Calculations on Au on Ga's site in wurtzite GaN (P63mc) (charge +1, spin 3/2, about C3v symmetry, nucleus: Au with 4 N at 2.12 Å, part of the defect and with the most spin) with hybrid DFT (HSE06) (remark: transition-metal guests' couplings missed their lab check; the orbital term is left out, and may be large) yield a smallest-magnitude principal value of the ¹⁹⁷Au hyperfine tensor of -141 MHz, an A(¹⁹⁷Au) principal value (second largest in magnitude) of -142 MHz, a largest-magnitude ¹⁹⁷Au hyperfine A-tensor eigenvalue of -142 MHz and a core-polarisation part of the ¹⁹⁷Au Fermi-contact coupling of -37.4 MHz.
Calculations on Ti(OiPr)4 adsorbed on fluorinated monoclinic ZrO2(-111), with 18.0 F per nm² (coverage 0.56 × 10¹⁴ cm⁻², molecular state) with r²SCAN+rVV10 (remark: the surface is metastable, as it has a lower form; a bond of the surface opens) yield a Bader charge on the adsorbate (net, positive for electron loss) of 0.33 e and an adsorption-induced vacuum level shift of -1.87 eV.
With RPBE//r²SCAN+rVV10, we obtain for I-covered Ru(0001) at a coverage of 5.3 I atoms/nm², starting from the clean surface (0.76 nm² surface cell) (remark: r2SCAN+rVV10 missed its lab check on level shifts) a Φ of 3.92 eV and a work function change relative to the unmodified surface of -0.87 eV.
With HSE06 on r²SCAN geometries, we obtain for an In atom (bonded to 6 O; 3.39 Å from the defect) at an O vacancy with one H 3.3 Å away (charge -1; as H on metal; the missing O was bonded to 3 In; the metals nearest to the vacant site are In at 1.4 Å, In at 1.9 Å, In at 2.3 Å, In at 3.1 Å and In at 3.8 Å) in non-crystalline In2O3 (remark: such values missed their lab check, which had only other elements; a learned potential made the glass; metals trap two of the electrons, and in HSE06 such forms are almost never as stable as charge +1) a ¹¹⁵In quadrupole coupling C_Q (eQV_zz/h) of 287 MHz.
Calculations on Cl substituting for N at the (10-12) twin boundary in WC-type TaN (substituting for N 0.2 Å from the boundary plane, one solute atom per 0.69 nm²) with DFT (r2SCAN) (remark: not checked against measurements) yield a segregation energy relative to a substitutional site in bulk TaN (negative = favorable segregation) of -2.58 eV.
With HSE06//r²SCAN+rVV10, we obtain for the reaction 1/2 Br2(g) → Br(surface) on initially clean InP(110) after adsorption of 10.9 Br atoms per nm² (1.47 nm² surface cell) (remark: r2SCAN+rVV10 missed its lab check on metals; a rebuilt layer, which a real surface needn't reach) a mean reaction energy between zero coverage and this coverage of -1.19 eV and an average reaction energy from 8.2 per nm² to this coverage of -0.97 eV.
Calculations on AlP (aluminium phosphide) (F-43m) (pure shear stress on the (111) plane in the [-1-12] direction) with DFT (r2SCAN) yield a minimum phonon frequency over q-points commensurate with a small supercell at a shear strain of 21% (excluding acoustic modes at Γ, imaginary given as negative) of 3.01 THz.
With rev-vdW-DF2, we obtain for a monolayer of ZrSe2 atop a polar Al2Se3 monolayer isostructural with α-In2Se3 (1×1/1×1 stack, matching strain applied to the polar layer, its 6-fold side facing ZrSe2 and its polarization P pointing away) (remark: not checked against measurements) a ΔEv (ZrSe2 edge minus polar-layer edge) of 0.960 eV, an Ev of ZrSe2 (vacuum level below the polar layer set to zero) of -3.973 eV, a conduction band offset of ZrSe2 relative to the polar layer of -0.375 eV and a conduction band edge Ec of ZrSe2 with respect to the vacuum level beneath the polar layer of -3.580 eV.
With rev-vdW-DF2, we obtain for bond cleavage in HCOOH* to yield COOH* and H* on Rh(111) with an acetylacetonate adlayer of 1.9 ligands nm⁻² (1.57 nm² cell, acac: acetylacetonate) (remark: this method missed its lab check on clean surfaces' barriers) a forward barrier Ea,fwd, referenced to the adsorbed reactant of 0.39 eV and an Ea,rev (from separately adsorbed products) of 1.18 eV.
Calculations on the aqueous equilibrium [MoO2(HPO4)(OH)(H2O)2]⁻ ⇌ [MoO3(HPO4)]²⁻ + 2 H2O + H⁺ (ligand, in any protonation state: phosphate) with LC-ωPBE-D3(BJ)/SMD//B3LYP-D4 with no outer waters and a literature proton hydration energy (remark: the same calculation in ωB97M-V/SMD missed its lab check; the method's mean absolute error on like measurements is 4.1 log units) yield an ionisation constant pKa at 25 °C of 2.5.
With r²SCAN+rVV10, we obtain for a metal-ferroelectric-metal stack of (001)-oriented P4mm BaTiO3 and Pt(001) electrodes at zero bias (17 cation planes thick, ending in BaO, fcc Pt strained to fit the film, abrupt single-domain model, with Ca in place of all the outermost cations at its top interface, polarized away from the top interface, at the interface that the polarization points away from) (remark: not checked against measurements) a number of contacts per unit area between film O and electrode Pt atoms of 6.4 per nm², a minimum O(film)–Pt(electrode) interatomic distance d_min of 2.01 angstrom, an average length of interfacial contacts between O atoms of the film and Pt atoms of the electrode of 2.01 angstrom, a number of contacts per unit area between film Ca and electrode Pt atoms of 31.8 per nm², a minimum Ca(film)–Pt(electrode) interatomic distance d_min of 2.81 angstrom and an average length of interfacial contacts between Ca atoms of the film and Pt atoms of the electrode of 3.56 angstrom.
Calculations on a Zn atom (bonded to 4 O; 2.59 Å from the defect) at interstitial H (charge +1; as a hydroxyl; nearest metals Ga at 2.5 Å, Zn at 2.6 Å, Zn at 2.7 Å, Ga at 2.8 Å and Zn at 3.0 Å) in amorphous Ga-Zn oxide (Ga:Zn = 1:2) with DFT (r2SCAN) (remark: such values missed their lab check; a learned potential made the glass; includes a lasting rearrangement of the glass) yield a ⁶⁷Zn NQCC (C_Q) of 32.6 MHz and an electric field gradient asymmetry parameter of 0.39.
With TASK on r²SCAN geometries, we obtain for As-doped Si3Ge (P-4m2, 1.04% of Si sites substituted, 3.8×10²⁰ cm⁻³) (ordered alloy, periodic neutral dopants, site beside 2 Si and 2 Ge, undoped r2SCAN lattice, site symmetry mm2, no SOC) (remark: the same calculation in HSE06 missed its lab check; another form is close in energy, and other methods may prefer it) a c-axis electron conductivity mass of the pristine host under equivalent rigid-band n-type doping of 0.345 mₑ and a basal-plane (⊥ c) electron conductivity mass of the pristine host under equivalent rigid-band n-type doping of 0.496 mₑ.
With LAK on r²SCAN+rVV10 geometries, we obtain for Br-doped 2H-WSe2 (P63/mmc) with 1% of Se sites substituted (3.2×10²⁰ cm⁻³) (bulk layered material, ordered neutral dopants, lattice constants fixed at pristine r2SCAN+rVV10 values, SOC neglected) (remark: the same calculation in HSE06 missed its lab check) an optical effective mass for the same electron doping modeled by a rigid Fermi-level shift in the undoped host of 0.542 mₑ and an unscreened plasma frequency ħω_p (rigid-band model of the undoped host, same electron density) of 0.906 eV.
Calculations on an O vacancy holding one H (charge 0; as H on metal; the missing O was bonded to 3 In; nearest metals In at 2.1 Å, In at 2.1 Å, In at 2.2 Å, In at 3.1 Å and Zn at 3.5 Å) in amorphous InZnO_x (In/Zn = 5/1) with DFT (r2SCAN) (remark: not checked against measurements; a learned potential made the glass; the structure isn't a minimum in HSE06; it may ionize in a larger cell; this form is never the stable one in HSE06) yield a standard deviation of the full EPR spectrum due to In, Ga and H hyperfine splittings of 293.6 mT, a residual In, Ga and H hyperfine-induced ESR width without the dominant nucleus (SD of the full spectrum about its centre) of 78.3 mT and a participation ratio P of the spin distribution (~170-atom cell, whole cell = 1) of 0.050.
With rev-vdW-DF2, we obtain for CN* → C* + N* on Co/Si-terminated CoSi2(110) (remark: not checked against measurements) a ΔE_rxn (species adsorbed separately) of 0.33 eV.
Calculations on a complex of a magnesium-on-hafnium substitution and a silicon-on-hafnium substitution (MgHf–SiHf) in HfO2 (hafnium dioxide) (Pca21) (charge -1, spin 1/2, about C1 symmetry, nucleus: Mg with 6 O at 2.03 to 2.40 Å, part of the defect, 2.84 Å from the atom with the most spin) with PBEsol on HSE06 geometries (remark: this charge is never the stable one; the electron may be partly the host's own; the isotropic part lacks core polarization) yield an isotropic hyperfine constant a(²⁵Mg) of 0.49 MHz and a ²⁵Mg axial hyperfine parameter b (A∥ = a + 2b) of -0.13 MHz.
With r²SCAN + one-dimensional multiphonon theory with HSE06 coupling, we obtain for a complex of aluminum at a substitutional site and nitrogen at a substitutional site (AlGe–NGe) in germanium-I (spin magnetic moments of 1 and 0 μB in charge states -1 and -2, respectively) (remark: one charge is never the lowest (negative U); the carrier changes its orbital on the way; such values missed their lab check badly, and real capture can be far faster) a direct NMP electron capture cross section, 300 K, charge state -1 of 1.2e-15 cm².
With HISS, we obtain for a Ga vacancy with added 3 H near the interface of pseudomorphic Al0.25Ga0.75N on GaN(0001) (4.2 Å into the Al0.25Ga0.75N from interface 1, the Ga face, (0001), of GaN against Al0.25Ga0.75N) (remark: one site in one model; a broken-symmetry spin state; not checked against measurements) a passivation energy gain relative to 3 free H atoms (positive = bound), for charge +1 both with and without the added atoms of 14.04 eV.
Calculations on the first transition state in the aqueous cleavage of the Si-Ge bond of Si(OH)3-GeH3 (a cluster model of SiGe) by acid hydrolysis with H3O⁺ (3 further explicit waters, etchant at 1 mol/L, associative path; at this point: Si-O forms) with B3LYP-D4/C-PCM yield a silicon–germanium separation along the bond to the leaving group of 2.385 angstrom, an absolute value of the imaginary frequency of 80 1/cm, a length of the partially formed Si-O bond of 2.232 angstrom and an angle between the incoming and leaving groups at the reaction center of 82 °.
Calculations on the product complex for the gas-phase ligand-exchange reaction HfHI3 + SiH4 → HfH2I2 + SiH3I (spin-zero state) with ωB97M-V//ωB97X-D3(BJ) (remark: not checked against measurements) yield an enthalpy change from the free reactants at 298 K of 82.4 kJ mol⁻¹.
With rev-vdW-DF2, we obtain for the band of the C-H stretch of CH3 bonded to Mo and Si (the higher in wavenumber of 2 such; 2 modes per cell) at the reacting site after the step SiMe3(NMe2) → SiMe3* + NMe2* on bare Mo(110) surface (cell area 1.1 nm²) (remark: such values missed their lab check in r2SCAN+rVV10; the product may have lower forms) a mean harmonic wavenumber weighted by IR intensity of 2937 1/cm.
Calculations on the transition state in the aqueous cleavage of the Ge-Si bond of Ge(SiH3)3-SiH3 (a cluster model of SiGe) by HF with H3O⁺ (3 further explicit waters, etchant at 1 mol/L, its parts already together, direct path with no adduct; at this point: Ge-F forms, Ge-Si breaks and 3 H transfers) with B3LYP-D4/C-PCM yield a germanium–silicon separation along the bond to the leaving group of 2.648 angstrom, an absolute value of the imaginary frequency of 1301 1/cm, a length of the partially formed Ge-F bond of 2.860 angstrom and an angle between the incoming and leaving groups at the reaction center of 156 °.
Calculations on an O atom (bonded to 1 In and 3 Zn; 3.27 Å from the defect) at interstitial H (charge +1; as a hydroxyl; nearest metals Zn at 2.4 Å, Zn at 2.6 Å, Zn at 2.8 Å, Ga at 2.9 Å and In at 3.0 Å) in amorphous InGaZnO_x (In/Ga/Zn molar ratio 1/1/2) with HSE06 on r²SCAN geometries (remark: such values missed their lab check; a learned potential made the glass; includes a lasting rearrangement of the glass) yield a ¹⁷O C_Q of -1.14 MHz.